Calculated properties

alpha-quartz SiO2 [P3_221], Ag(Si) center, N↑ − N↓ equivalent to 1 μB at q = -2 and 0 μB at q = -3, higher-lying local minimum at q = -3 / DFT-r2SCAN (remark: an unsure charge correction; one vibration describes it poorly; such values missed their lab check) / Huang–Rhys S of the final charge state -2 after a vertical transition at the geometry of charge state -3 68 / ħΩ (charge -2, -2/-3 configuration coordinate) 20 meV / Huang–Rhys S of the final charge state -3 after a vertical transition at the geometry of charge state -2 36 / ħΩ (charge -3, -2/-3 configuration coordinate) 28 meV / emission bandwidth at 0 K for hole capture by a center of charge -3 0.51 eV
hydroxylated (-111) face of monoclinic-phase HfO2 bearing 2.3 terminal and 2.3 bridging OH groups per square nanometer, O atom (in C5O5W; bonded to C; O-C 1.14 Å; one of 2 alike) of the adsorbed product of the step W(CO)6 → W(CO)5* + CO, adsorbed at an areal density of 0.76/nm² / r²SCAN on r²SCAN+rVV10 geometries (remark: the product may have lower forms) / Bader atomic charge q(O) in the electronic ground state -1.14 e / final-state Bader charge of O, including the core-hole charge -0.69 e / screening electrons gained by the adsorbate with the core hole (Bader count, which overstates charge transfer) 0.15 / range of initial-state O 1s core-level shifts among like atoms (max − min) 0.15 eV
zinc-blende GeSi [F-43m], Re on Si's site / DFT-HSE06 (remark: unreliable, as a larger cell changes the relaxation energy greatly) / relaxation energy for electron capture in charge state 0 0.12 eV
the reaction H2O* → OH* + H* on Rh(211) precovered with 1.7 hfac per nm², 1.78 nm² cell, hfac: hexafluoroacetylacetonate / rev-vdW-DF2 (remark: this method missed its lab check on clean surfaces' barriers; the layer rearranges into a lower form than its reference; the layer has a lower arrangement that the search missed; counts from the reactant's rearranged layer; the search may have missed a lower arrangement of the layer) / ETS − EIS, with the adsorbed reactant as initial state 1.09 eV